DFT results

[HSE06] rhombohedral Sc4RhAu2Ag (R-3m, #166), (11-20) facet, film thickness 7.1 Å: DOS within ~0.2 eV of EF = 0.529 states/eV per atom
[r2SCAN] AgCu7, (100) film, about 7 Å thick, with Ti for the outermost Ag: DOS within ~0.2 eV of EF = 0.508 states/eV per atom
[r2SCAN] orthorhombic Mo2C (Pnnm, #58): DOS within ~0.2 eV of EF = 0.544 states/eV per atom
[r2SCAN] trigonal Ta2Nb2CN (P3m1, #156), (11-20) facet, film thickness 7.8 Å: DOS within ~0.2 eV of EF = 0.670 states/eV per atom
[r2SCAN] cubic MnRh2Ga (Fm-3m, #225), (110) facet, film thickness 10.6 Å: DOS within ~0.2 eV of EF = 0.564 states/eV per atom, spin polarisation near the Fermi level = 43.46 %, largest atomic spin magnetic moment = 4.203 μB
[PBEsol] hexagonal CrIr (P-6m2, #187), (11-20) facet, film thickness 9.3 Å: DOS within ~0.2 eV of EF = 0.945 states/eV per atom
[r2SCAN] CaPdBi, slab model of the (110) surface, ~7 Å thick, outermost Ca replaced by Sr (remark: doubtful): DOS within ~0.2 eV of EF = 0.751 states/eV per atom
[r2SCAN] monoclinic Ag4ZnIn2 (C2/m, #12), (100) facet, film thickness 11.6 Å (remark: doubtful): DOS within ~0.2 eV of EF = 0.411 states/eV per atom
[PBEsol] cubic YScPd2 (Fm-3m, #225), (110) facet, film thickness 7.1 Å: DOS within ~0.2 eV of EF = 0.673 states/eV per atom
[LDA] Nb3Si2 (P4/mbm), (100) surface, 16.8 Å film: DOS within ~0.2 eV of EF = 0.670 states/eV per atom
[SG4] TaNbNi (Fddd), (100) surface, 3.8 Å film (remark: doubtful: the average over energy may be far from the value at the Fermi level itself, and can even change the other way): DOS within ~0.2 eV of EF = 1.331 states/eV per atom
[rVV10] monoclinic Ta2CrSe6 (C2/m, #12), 2D form, 2 ML: DOS within ~0.2 eV of EF = 0.356 states/eV per atom, spin polarisation near the Fermi level = -39.35 %, largest atomic spin magnetic moment = 2.534 μB